{"formula": "Fe2AlO5B", "sg": "Pbam", "xc": "r²SCAN+U", "density [g cm⁻³]": 4.48, "energy above the convex hull of competing phases [meV atom⁻¹]": 1}